Simulation summary

At the DFT-PBE level, ordered Sc₀.₅Al₀.₅N (#160) (keeping the GaAlN₂ lattice) shows an effective mass of electrons of 1.71 mₑ.
According to GLLB-SC, ScAl2N3 (P3m1) has an effective mass of electrons of 1.11 mₑ.
According to DFT (LDA), SnGa₃Ca₃Ge₂H₃ (#146) (remark: doubtful: the gap is so narrow that the bands may be inverted) has an effective mass of electrons of 0.25 mₑ.
According to DFT (LDA), half-Heusler SnPdZr has an effective mass of electrons of 0.53 mₑ.
At the DFT-PBEsol level, B₃P₂Sb (#119) (remark: doubtful) shows an effective mass of electrons of 0.33 mₑ.
According to DFT-PBEsol, rocksalt sodium bromide (#225) has an effective mass of electrons of 0.31 mₑ.
According to DFT (r2SCAN), ZnO (zinc monoxide) (at 7.5 GPa) has an effective mass of electrons of 0.20 mₑ. As measured, ZnO (wurtzite, P63mc) at ambient pressure has an electron mass of 0.27 m_e.
At the DFT-PBEsol level, Ru₄Nb₃TaSb₄ (#215) shows an effective mass of electrons of 0.28 mₑ.
According to DFT-PBEsol, rock-salt SrTe (Fm-3m) (-1.2% biaxial strain in the (110) plane) (remark: doubtful) has an effective mass of electrons of 0.33 mₑ.
According to DFT-PBE, rock-salt SrS (Fm-3m) (+0.5% uniaxial strain along [001]) (remark: doubtful) has an effective mass of electrons of 0.40 mₑ.
At the DFT-PBEsol level, rocksalt magnesium selenide (#225) shows an effective mass of electrons of 0.28 mₑ.
At the PBE+D3 level, 2H-SnS2 (P-3m1) shows an effective mass of electrons of 0.39 mₑ.